Task: estimate the r²SCAN result for a (211) slab of Ta2C3 [No. 220] (remark: perhaps lowered by a distortion).
Answer: surface energy σ 1.05 J m⁻²

Task: estimate the r2SCAN+rVV10 result for CdIn35Bi35O [No. 6].
Answer: calculated band gap Eg 0.00 eV